First-principles data

| crystal | space group | case | method | remark | result |
|---|---|---|---|---|---|
| the reaction MoOI3* → MoOI2* + I* on Mo(321) | - | - | optB88-vdW//rev-vdW-DF2 | the same calculation in rev-vdW-DF2 missed its lab check; a pose with a barely broken bond is lower; the barrier may be too low, as DFT didn't follow the whole path | activation barrier from the adsorbed reactant 0.05 eV |
| bare (010) surface of NiSi (space group Pnma, b < a and b < c) | - | Cl atom (in Cl3Si; bonded to Si; one of 2 alike) of reacted SiCl4 (split into Cl3Si (on Ni and Si) and Cl (on Si)), adsorbate coverage of 0.89 per nm² | r2SCAN ΔSCF on r2SCAN+rVV10 geometries | not checked against measurements; the thin slab distorts; the surface is metastable, as it has a lower form; other products may be lower | core-level Cl 2p3/2 binding-energy shift (relative to Cl bonded to Si in gaseous SiCl4, after adding the adsorbate-free surface's work function) -2.35 eV; initial-state part of the Cl 2p3/2 shift (relative to Cl bonded to Si in gaseous SiCl4, after adding the adsorbate-free surface's work function) -0.32 eV; final-state (screening) part of the Cl 2p3/2 shift (relative to Cl bonded to Si in gaseous SiCl4, after adding the adsorbate-free surface's work function) -2.03 eV |
| gas-phase reaction Mo(EtCp)2H2 → Mo(EtCp)2H + H | - | - | r2SCAN-D4//PBE0-D3(BJ) | not checked against measurements | bond dissociation enthalpy at 298 K 275.6 kJ/mol |
| amorphous In-Ga-Zn oxide (In:Ga:Zn = 10:1:1) | - | Zn atom (bonded to 4 O; to 5 O without the defect; 2.43 Å from the defect) at an O vacancy holding one H (charge +1; as H on metal; the missing O was bonded to 3 In and 1 Zn; nearest metals In at 2.1 Å, In at 2.2 Å, Zn at 2.4 Å, In at 2.8 Å and In at 3.4 Å) | DFT-r2SCAN | not checked against measurements; a learned potential made the glass; without the cell's charged background, about 0.2 eV higher per unit of positive charge; with the core hole its sign may differ | initial-state Zn 1s binding-energy shift (relative to its element's mean in the defect-free film) 0.47 eV; initial-state Zn 1s binding-energy shift (relative to the same atom without the defect) 0.50 eV |
| H2O2(ads) on Cu(111) | - | - | optB88-vdW//rev-vdW-DF2 | the same calculation in rev-vdW-DF2 missed its lab check on binding energies | harmonic free energy of adsorption at 10 Pa (200 °C) 0.65 eV; harmonic free energy of adsorption at 10 Pa (300 °C) 0.86 eV; harmonic free energy of adsorption at 10 Pa (400 °C) 1.07 eV |
| TiO2:Gd,H (rutile, 1 Gd_Ti + 1 H_i in 8 f.u.) | - | energetically preferred among sampled configurations, mechanically free, P1 structure | HSE06 on r2SCAN+rVV10 geometries | not checked against measurements; 4f levels left out | calculated band gap 3.84 eV |
| a free-standing (101) film of 8 cation layers cut from polar orthorhombic (Pca21) Hf0.5Zr0.5O2 | - | polar axis c, Hf and Zr in alternate planes, with 2 H2O taken up on each face per 37 Å² cell | r2SCAN+rVV10 | not checked against measurements; it may have no barrier to the lower form; only metastable | mean bond length of O bound to 3 cations (at the polarization's negative face) 2.09 Å; mean Bader charge of O bound to 3 cations (at the polarization's negative face) -1.31 e; mean bond length of OH bound to 1 cation (at the polarization's negative face) 2.00 Å; mean Bader charge of OH bound to 1 cation (at the polarization's negative face) -0.65 e; mean bond length of OH bound to 2 cations (at the polarization's negative face) 2.18 Å; mean Bader charge of OH bound to 2 cations (at the polarization's negative face) -0.69 e |
| polar orthorhombic ZrO2 (space group 29) with a cation-site Ti fraction of 3.12% | - | unstressed, one Zr31TiO64 special quasi-random structure, single-domain, long axis labelled 1, positive 3 along the polarization relative to the fluorite parent phase | DFT-r2SCAN | not checked against measurements | elastic constant C44 84 GPa; elastic constant C55 76 GPa; elastic constant C66 117 GPa |
| the gas-phase dissociative electron attachment e⁻ + TaCl2(NMe2) → TaCl(NMe2) + Cl⁻ | - | - | ωB97M-V//ωB97X-D3(BJ) | not checked against measurements; a ground state's spin is unsure; spin-contaminated | thermochemical threshold energy at 0 K 1.25 eV |
| bare Ir(111) surface | - | Hf atom (in HfI3; bonded to 3 I, and to 3 Ir of the surface) of reacted HfI4 (split into HfI3 (on Ir) and I (on Ir)), adsorbate coverage of 0.98 per nm² | r2SCAN+rVV10 | other products may be lower | shortest bond length Hf-I 2.90 Å; longest bond length Hf-I 2.92 Å; shortest bond length Hf-Ir (to the surface) 2.62 Å; longest bond length Hf-Ir (to the surface) 2.66 Å; height above the adsorbate-free surface's top heavy atom 2.1 Å |
| loss of one H atom from adsorbed NH2 to the surface, forming NH* and H*, on Si-terminated TiSi2 (C54) (111) | - | - | harmonic transition-state theory on rev-vdW-DF2 | this method missed its lab check on barriers | log10 of the forward rate constant in s⁻¹ (200 °C) 2.9; log10 of the forward rate constant in s⁻¹ (300 °C) 4.7; log10 of the forward rate constant in s⁻¹ (400 °C) 6.0; log10 of the backward rate constant in s⁻¹ (300 °C, per site at unit coverages) 4.1 |
| hydroxylated m-HfO2(001) [7.6 bridging OH nm⁻²] | - | etch step *Hf + *OH + HF(g) → *Hf-F + H2O(g) (HF turning OH into H2O), 1.06 nm² supercell | ωB97M-V//r2SCAN+rVV10 | not checked against measurements; the barrier may be largely the molecule's release from another site | activation barrier (from the adsorbed state) 0.36 eV; transition-state energy (relative to the separated reactants) -0.35 eV; reverse barrier (from the adsorbed products) 0.40 eV |
| Pca2₁ ZrO2 with 3.12% Ba on cation sites, compensated by vacancies on 1.56% of O sites | - | in-plane lattice fixed to the polar phase's (111) plane at +1% biaxial strain, most stable orientation of this phase, one Zr31BaO63 special quasirandom structure | r2SCAN+rVV10 | - | volume per cation site 34.59 Å³; mean in-plane stress (positive if tensile) 3.0 GPa |
| hexagonal lanthanum oxide | #164 | Zr_La center, net magnetization 1 μB (q = 0), 0 μB (q = -1) | DD-r2SCAN | such values missed their lab check | relaxation energy (charge 0, from the geometry of charge -1) 0.87 eV; Huang Rhys factor (charge 0, from the geometry of charge -1) 27; effective phonon energy (charge 0, along the 0/-1 configuration coordinate) 26 meV; relaxation energy (charge -1, from the geometry of charge 0) 0.75 eV; Huang Rhys factor (charge -1, from the geometry of charge 0) 22; effective phonon energy (charge -1, along the 0/-1 configuration coordinate) 26 meV |
| silicon–fluorine bond cleavage in Si(OH)3-F by H3PO4 under aqueous conditions | - | extra explicit waters: 3, etchant: 1 M, mechanism: associative | ωB97M-V/SMD//B3LYP-D4 | this method missed its lab check | electronic energy of the reactant complex relative to the separated reactants -56.5 kJ/mol; electronic energy of the first transition state relative to the separated reactants (Si-O forms) -30.3 kJ/mol; electronic energy of the intermediate relative to the separated reactants (adduct) -43.8 kJ/mol; electronic energy of the second transition state relative to the separated reactants (Si-F breaks and H transfer) -2.9 kJ/mol; electronic energy of the product complex relative to the separated reactants -23.9 kJ/mol |
| SiO2 on 4H-SiC(0001) and (000-1) | - | C atom (bonded to 1 C at 1.37 Å and 2 Si at 1.79 to 1.80 Å; bonded to the added C; 3.3 Å into the 4H-SiC from the interface at the Si face (0001) of 4H-SiC) at interstitial C (charge 0; spin moment 2 μB; 4.2 Å into the 4H-SiC from the interface at the Si face (0001) of 4H-SiC) in a stack | r2SCAN ΔSCF on HSE06 geometries | atoms' shifts narrowly missed their lab check; one small model of the interface; the mean of any spin-split line | core-level C 1s binding-energy shift (relative to the same atom without the defect) -0.38 eV |
| 4H-silicon carbide | #186 | Pt_C center, 4H polytype, quasi-cubic C site, charge q = 0, defect density 1 × 10²⁰ cm⁻³, orientation-averaged | r2SCAN + T-matrix and Boltzmann transport | this method missed its lab check | lattice thermal conductivity at 200 K 149 W/(m K); lattice thermal conductivity at 400 K 93.8 W/(m K); lattice thermal conductivity at 600 K 71.6 W/(m K) |
| Hf/N-terminated HfN(100) with an adlayer of N atoms | - | supercell area of 1.03 nm² | optB88-vdW//rev-vdW-DF2 | not checked against measurements; the surface itself rearranges; the program warned about an electronic state | mean formation energy per adsorbate (3.9 per nm², against N2(g)) 0.20 eV; mean formation energy per adsorbate (10.7 per nm², against N2(g)) 0.40 eV; mean formation energy per adsorbate (11.7 per nm², against N2(g)) 0.53 eV |
| the gas-phase dissociation TiCl2(OMe)2⁺ → TiCl2(OMe) + OCH3⁺ (rearranged) | - | - | ωB97M-V//ωB97X-D3(BJ) | not checked against measurements | dissociation energy at 0 K 0.98 eV |
| pseudomorphic In0.5Ga0.5As layer on an InP(001) substrate | - | Ga atom (bonded to 4 As at 2.48 Å; 2.2 Å into the In0.5Ga0.5As from the interface) in a stack | PBEsol ΔSCF on HSE06 geometries | atoms' shifts narrowly missed their lab check; one small model of the interface; the alloy is an ordered stand-in | core-level Ga 2p binding-energy shift (relative to the mean line inside the In0.5Ga0.5As) 0.01 eV; initial-state part of the Ga 2p shift (relative to the mean line inside the In0.5Ga0.5As) 0.00 eV; final-state (screening) part of the Ga 2p shift (relative to the mean line inside the In0.5Ga0.5As) 0.01 eV |
| polar orthorhombic (Pca21) HfO2 with Al on 12.5% of the cation sites, Ti on 6.25% of the cation sites and compensating vacancies on 3.12% of the O sites | - | stress-free, one quasi-random Hf26Al4Ti2O62 cell, uniform polarization reversal with oxygen crossing the cation planes, through Pbcm | HSE06 on r2SCAN+rVV10 geometries | not checked against measurements; the polar phase is strongly distorted | switching barrier 196.1 meV per formula unit |
| Sc,Nb-codoped polar orthorhombic ZrO2 (Pca2₁) with 12.5% Sc and 12.5% Nb on the cation sites | - | fully relaxed Zr24Sc4Nb4O64 supercell, one special quasi-random structure | r2SCAN+rVV10 | - | density 5.855 g/cm³; effective polar phonon frequency 303 cm-1 |
| gaseous MoCl5(NHMe) | - | name: pentachloro(methylamido)molybdenum | ωB97M-V//ωB97X-D3(BJ) | - | change in the anion's energy on relaxing from the neutral's geometry -0.29 eV |
| a-InGaZnO4 cooled at a rate of 3 × 10¹² K/s | - | 10 O atoms (those within 4 Å of the defect) at an O vacancy (charge +2; the missing O was bonded to 1 In, 1 Ga and 2 Zn; nearest metals Zn at 2.1 Å, In at 2.2 Å, Zn at 2.3 Å, Ga at 2.6 Å and Ga at 3.6 Å) | DFT-r2SCAN | not checked against measurements; a learned potential made the glass; includes a lasting rearrangement of the glass; without the cell's charged background, about 0.2 eV higher per unit of positive charge | mean initial-state O 1s binding-energy shift (relative to the same atoms without the defect) 0.05 eV |